Calculated properties

compound	symmetry	method	remark	ΔE (vs. Pbca phase) [meV per atom]
rutile HfO2	-	SCAN	doubtful: it includes the strain energy of another functional's geometry	30.68
hexagonal WO3	P6/mmm, hexagonal	PBEsol	doubtful: it includes the strain energy of another functional's geometry	32.98
anatase TiO2	I41/amd	PBEsol	-	-6.96
PdS2	P63/mmc	PBE+D3(BJ)	-	382.6
CdAs	F-43m	PET-MAD-S 1.6 (machine-learned potential)	-	309.3